Computed values

With r2SCAN meta-GGA, we obtain for LuBO3 (C2/m, no. 12) a formation energy from the elements of -3.26 eV/atom.

With r2SCAN meta-GGA, we obtain for Lu6(BO3)4(CO3)2(C2O4) (P21/c, no. 14) a formation energy from the elements of -2.79 eV/atom.

Calculations on HgReO4 (P21/c, no. 14) with r²SCAN+rVV10 yield a formation energy from the elements of -1.43 eV/atom.

Calculations on Ga2O3 (Cmc21, no. 36) with r2SCAN meta-GGA yield a formation energy from the elements of -2.06 eV/atom. When Ga2O3 (C2/m) is measured, the formation enthalpy is -1090 kJ/mol, or -2.25 eV/atom.

With DFT (PBEsol), we obtain for TiTc2Al2 (I4/mmm, no. 139) a formation energy from the elements of -0.41 eV/atom.

With r²SCAN+rVV10, we obtain for CaV2O6 (C2/m, no. 12) a formation energy from the elements of -2.85 eV/atom. In experiments on CaV2O6 (C2/m), the formation enthalpy is -2330 kJ/mol, or -2.683 eV/atom (298 K).

With PBE0, we obtain for Ca(OH)F (P213) a formation energy from the elements of -2.73 eV/atom.

Calculations on 1T-Ta2CS2 (P-3m1, no. 164) with r²SCAN+D3 yield a formation energy from the elements of -1.07 eV/atom.